{"formula": "gas-phase ligand exchange Rh(Me-amd)(CO)2 + SiH3N(CH3)2 → Rh(N(CH3)2)(CO)2 + SiH3N(C(CH3)(NCH3))(CH3)", "case": "Me-amd: N,N'-dimethylacetamidinate", "xc": "ωB97X-D3(BJ)", "bond length r(Rh–N) (reactant 1, reacting bond) [angstrom]": 2.07, "Mayer bond order of the reacting Rh-N bond in the first reactant": 0.93, "first reactant's Hirshfeld charge on rhodium [e]": 0.22, "r(Si-N) for the reacting bond of reactant 2 [angstrom]": 1.72, "Si–N Mayer bond order in the second reactant (reacting bond)": 1.11, "net atomic charge of Si in the second reactant from Hirshfeld analysis [e]": 0.34}